First-principles data

* PbMo2O11Se2 [P-1]: r2SCAN+rVV10 average Bader charge of Pb 1.57 e, average Bader charge of Mo 2.79 e, average Bader charge of Se 2.11 e, average Bader charge of O -1.03 e